DFT results

free pair of neutral titanium and germanium atoms, lowest electronic state found, relative to the separate atoms / scalar-relativistic ωB97M-V (remark: not checked against measurements) / interaction energy at a separation of 2 Å -0.079 eV / interaction energy at a separation of 2.2 Å -1.162 eV
free pair of neutral sulfur and barium atoms, lowest electronic state found, relative to the separate atoms / scalar-relativistic r2SCAN (remark: not checked against measurements) / interaction energy at a separation of 1.2 Å 77.65 eV / interaction energy at a separation of 1.3 Å 51.52 eV / interaction energy at a separation of 1.4 Å 33.89 eV / interaction energy at a separation of 1.5 Å 21.65 eV / interaction energy at a separation of 1.6 Å 13.32 eV / interaction energy at a separation of 1.8 Å 3.281 eV
free pair of neutral gallium and lead atoms, lowest electronic state found, relative to the separate atoms / scalar-relativistic MP2 (remark: not checked against measurements; lacks spin-orbit coupling, which matters here) / interaction energy at a separation of 1.8 Å 4.872 eV / interaction energy at a separation of 2 Å 1.126 eV / interaction energy at a separation of 2.2 Å -0.912 eV / interaction energy at a separation of 2.4 Å -1.761 eV
free pair of neutral carbon and iridium atoms, lowest electronic state found, relative to the separate atoms / scalar-relativistic r2SCAN (remark: not checked against measurements; lacks spin-orbit coupling, which matters here) / interaction energy at a separation of 0.8 Å 122.7 eV / interaction energy at a separation of 0.9 Å 67.04 eV / interaction energy at a separation of 1 Å 35.09 eV / interaction energy at a separation of 1.1 Å 16.41 eV / interaction energy at a separation of 1.2 Å 5.381 eV / interaction energy at a separation of 1.3 Å -1.039 eV
free pair of neutral silicon and germanium atoms, lowest electronic state found, relative to the separate atoms / scalar-relativistic PBE0 (remark: not checked against measurements) / interaction energy at a separation of 0.2 Å 8525.4 eV / interaction energy at a separation of 0.25 Å 5336.6 eV / interaction energy at a separation of 0.3 Å 3480.5 eV / interaction energy at a separation of 0.35 Å 2345.5 eV / interaction energy at a separation of 0.4 Å 1640.2 eV / interaction energy at a separation of 0.45 Å 1188.7 eV
free pair of neutral gallium and osmium atoms, lowest electronic state found, relative to the separate atoms / scalar-relativistic Hartree-Fock (remark: not checked against measurements; lacks spin-orbit coupling, which matters here) / interaction energy at a separation of 1 Å 177.0 eV / interaction energy at a separation of 1.1 Å 112.7 eV / interaction energy at a separation of 1.2 Å 72.96 eV / interaction energy at a separation of 1.3 Å 48.18 eV / interaction energy at a separation of 1.4 Å 31.14 eV / interaction energy at a separation of 1.5 Å 20.14 eV
free pair of neutral scandium and lutetium atoms, lowest electronic state found, relative to the separate atoms / scalar-relativistic PBE0 (remark: not checked against measurements) / interaction energy at a separation of 2.2 Å 0.165 eV / interaction energy at a separation of 2.4 Å -0.652 eV
free pair of neutral krypton and iodine atoms, lowest electronic state found, relative to the separate atoms / scalar-relativistic CCSD(T) (remark: not checked against measurements) / interaction energy at a separation of 0.4 Å 5289.7 eV / interaction energy at a separation of 0.45 Å 3753.5 eV / interaction energy at a separation of 0.5 Å 2757.8 eV / interaction energy at a separation of 0.6 Å 1602.4 eV / interaction energy at a separation of 0.7 Å 970.8 eV / interaction energy at a separation of 0.8 Å 593.2 eV
free pair of neutral tin and tellurium atoms, lowest electronic state found, relative to the separate atoms / scalar-relativistic PBE0 (remark: not checked against measurements) / interaction energy at a separation of 2.4 Å -3.878 eV
free pair of neutral helium and aluminum atoms, lowest electronic state found, relative to the separate atoms / scalar-relativistic Hartree-Fock (remark: not checked against measurements) / interaction energy at a separation of 0.05 Å 5441.7 eV / interaction energy at a separation of 0.07 Å 3503.3 eV / interaction energy at a separation of 0.1 Å 2114.8 eV / interaction energy at a separation of 0.125 Å 1497.4 eV / interaction energy at a separation of 0.15 Å 1105.8 eV / interaction energy at a separation of 0.2 Å 658.8 eV
free pair of neutral phosphorus and nickel atoms, lowest electronic state found, relative to the separate atoms / scalar-relativistic ωB97M-V (remark: not checked against measurements) / interaction energy at a separation of 1.1 Å 31.73 eV / interaction energy at a separation of 1.2 Å 19.14 eV / interaction energy at a separation of 1.3 Å 11.17 eV / interaction energy at a separation of 1.4 Å 5.915 eV / interaction energy at a separation of 1.5 Å 2.480 eV / interaction energy at a separation of 1.6 Å 0.361 eV
free pair of neutral iron and hafnium atoms, lowest electronic state found, relative to the separate atoms / scalar-relativistic LDA (remark: not checked against measurements; lacks spin-orbit coupling, which matters here) / interaction energy at a separation of 1 Å 113.6 eV / interaction energy at a separation of 1.1 Å 63.62 eV / interaction energy at a separation of 1.2 Å 33.89 eV / interaction energy at a separation of 1.3 Å 16.12 eV / interaction energy at a separation of 1.4 Å 5.696 eV / interaction energy at a separation of 1.5 Å -0.204 eV
free pair of neutral argon and krypton atoms, lowest electronic state found, relative to the separate atoms / scalar-relativistic Hartree-Fock (remark: the same calculation in r2SCAN missed its lab check on noble gases' repulsion below 80 eV) / interaction energy at a separation of 1.8 Å 12.82 eV / interaction energy at a separation of 2 Å 7.104 eV / interaction energy at a separation of 2.2 Å 3.856 eV / interaction energy at a separation of 2.4 Å 2.059 eV / interaction energy at a separation of 2.6 Å 1.085 eV / interaction energy at a separation of 2.8 Å 0.565 eV
free pair of neutral tungsten and osmium atoms, lowest electronic state found, relative to the separate atoms / scalar-relativistic LDA (remark: not checked against measurements) / interaction energy at a separation of 1 Å 271.2 eV
free pair of neutral rubidium and strontium atoms, lowest electronic state found, relative to the separate atoms / scalar-relativistic MP2 (remark: not checked against measurements) / interaction energy at a separation of 2.4 Å 3.687 eV / interaction energy at a separation of 2.6 Å 2.584 eV / interaction energy at a separation of 2.8 Å 1.841 eV / interaction energy at a separation of 3 Å 1.292 eV / interaction energy at a separation of 3.25 Å 0.787 eV / interaction energy at a separation of 3.5 Å 0.446 eV
free pair of neutral helium and zinc atoms, lowest electronic state found, relative to the separate atoms / scalar-relativistic Hartree-Fock (remark: not checked against measurements) / interaction energy at a separation of 2 Å 0.800 eV / interaction energy at a separation of 2.2 Å 0.510 eV / interaction energy at a separation of 2.4 Å 0.322 eV / interaction energy at a separation of 2.6 Å 0.201 eV / interaction energy at a separation of 2.8 Å 0.124 eV / interaction energy at a separation of 3 Å 0.076 eV